Computed values

## InGaZnO4 in a low-density amorphous state at 5.53 g/cm³, Zn atom (neighbours O at 1.90, 1.96, 1.98 and 2.05 Å; nearest metal Zn at 3.07 Å; 2.46 Å from the defect) at interstitial H (charge +1; as a hydroxyl; nearest metals Zn at 2.5 Å, Zn at 2.5 Å, In at 2.8 Å, Zn at 3.4 Å and In at 3.5 Å)
LAK on r2SCAN geometries results
remark: such values missed their lab check; a learned potential made the glass
quadrupole coupling C_Q of ⁶⁷Zn: -18.8 MHz
field-gradient asymmetry η: 0.19